DFT (r2SCAN) run on ReCs2F6 (P-3m1) finished: in-plane electron effective mass m*_ab = 39 m₀
DFT (r2SCAN) run on keutschite (Cu2AgAsS4) finished: in-plane electron effective mass m*_ab = 0.20 m₀, m_e*[001] = 0.14 m₀
r2SCAN+rVV10 run on BiLaOTe2 (P4/nmm) finished: in-plane electron effective mass m*_ab = 0.13 m₀, m_e*[001] = 26 m₀
r2SCAN+rVV10 run on AlBi2S4I (C2/m) finished: effective mass of conduction electrons along a direction inclined 7° to the reciprocal lattice vector a* = 0.34 m₀, electron mass parallel to the b-axis = 0.42 m₀, electron effective mass along a direction 7° from [001] = 0.74 m₀
r2SCAN+rVV10 run on AgBIF4 (C2/m) finished: m_e*[001] = 0.12 m₀
r2SCAN+U run on CoLi5Cl8 (Cmmm) finished: m_e*[001] = 3.3 m₀, electron m* (∥ a) = 3.9 m₀
r2SCAN+rVV10 run on Sn2RbBrCl4 (I4/mcm) finished: in-plane electron effective mass m*_ab = 0.27 m₀
DFT (r2SCAN) run on RbClO3 (R3m) finished: in-plane electron effective mass m*_ab = 1.4 m₀, m_e*[001] = 1.2 m₀
DFT (r2SCAN) run on PtPdS2 (Pmna) finished: electron m* (∥ a) = 0.64 m₀, m_e*[001] = 1.0 m₀, electron mass parallel to the b-axis = 1.1 m₀
r2SCAN+U+rVV10 run on CrMnKCl6 (P-31c) finished: in-plane electron effective mass m*_ab = 19 m₀
r2SCAN+rVV10 run on InBr3 (C2/m) finished: electron effective mass at 20° from the normal to the ab plane = 0.42 m₀, m_e* at 20° from a = 0.49 m₀, electron mass parallel to the b-axis = 0.53 m₀
r2SCAN+rVV10 run on Tl5Nb2S4Cl9 (Immm) finished: electron m* (∥ a) = 1.1 m₀, electron mass parallel to the b-axis = 1.8 m₀
DFT (r2SCAN) run on Sc3KCs2F12 (R-3m) finished: in-plane electron effective mass m*_ab = 3.4 m₀
r2SCAN+U+rVV10 run on MnSrNa2Cl6 (R3) finished: in-plane electron effective mass m*_ab = 13 m₀, m_e*[001] = 16 m₀
r2SCAN+rVV10 run on H3OBF4 (P-1) finished: electron effective mass m_e* at 7° to [111] = 0.58 m₀, electron effective mass m_e* at 19° to [11−1] = 0.61 m₀, electron effective mass m_e* at 9° to [1−10] = 0.65 m₀
DFT (r2SCAN) run on CsRbTeF6 (P3) finished: m_e*[001] = 1.5 m₀